DFT (r2SCAN) gives Be₂TeSe (space group P4̄m2, tetragonal) a theoretical density of 4.69 g cm⁻³, a formation energy with respect to competing phases of 42 meV/atom and an atomization energy per atom of 3.76 eV/atom.
DFT-PBEsol gives Ni₂ZnIn (space group Fm3̄m, cubic) an incompressibility of 153 GPa.
DFT (r2SCAN) predicts that ScTaB4 (space group Immm) has an incompressibility of 260 GPa.
r²SCAN+rVV10 gives HgSnSe₂ (space group P3m1, trigonal) a cell volume per atom of 28.4 Å3/atom.
DFT (r2SCAN) gives LuMgCrO₄ (space group Imma, orthorhombic) a highest magnetic moment on any atom of 2.42 μ_B, a saturation magnetization of 0.00 T and an energy of the lowest non-ferromagnetic order relative to the ferromagnetic state of -17 meV per magnetic atom.
DFT (r2SCAN) predicts that Nd₂NiRh₃Ge₄ (space group P4̄m2, tetragonal) (remark: 4f moments left out) has a magnetization M of 0.00 Bohr magnetons per atom.
DFT (r2SCAN) gives HfAl₄C₄ (space group P6₃mc, hexagonal) a modulus of elasticity in shear of 142 GPa and a Young's modulus (Y) of 340 GPa.
DFT (r2SCAN) predicts that Pt₁₆Sn₁₆S₁₅ (space group R3, rhombohedral) has a modulus of elasticity in shear of 58 GPa and a Young's modulus (Y) of 149 GPa.
DFT (r2SCAN) gives Cs2RbAg (space group P21/m) a magnetization M of 0.00 Bohr magnetons per atom.
DFT (r2SCAN) gives Be₃CoS₄ (space group I4̄2m, tetragonal) a modulus of elasticity in shear of 56 GPa and a Young's modulus (Y) of 140 GPa.
perturbation theory (r²SCAN) gives TlScSe₂ (space group R3̄m, rhombohedral) (temperature: 900, bands: hse06, carriers: electrons, doping: 19) a high-frequency dielectric constant ε∞ used in the AMSET calculation of 8.8.
Boltzmann equation in PET-MAD, on a structure that the potential relaxed and DFT didn't predicts that CuPdO₂ (space group I4₁22, tetragonal) (temperature: 300) has a direction-averaged lattice thermal conductivity at 300 K from the phonon BTE with a machine-learning interatomic potential of 31.11 W/m·K, a MLIP-BTE lattice thermal conductivity κL in the best-conducting direction at 300 K of 32.61 W/m·K, a MLIP-BTE phonon thermal conductivity at 300 K, minimised over all directions of 28.11 W/m·K, a ratio of maximum to minimum directional lattice thermal conductivity at 300 K from the Boltzmann transport equation with a machine learning interatomic potential of 1.16, a MLIP-BTE average κ_lat at 300 K with no isotope scattering of 32.30 W/m·K and an average phonon linewidth-to-frequency ratio at 300 K from the Boltzmann transport equation with a machine-learned interatomic potential of 0.94 %.